DFT-PBEsol predicts that GaPt7 in Fm-3m (cell parameters taken from Rh7Ga) has a resistivity at 300 K of 11.4 μΩ cm.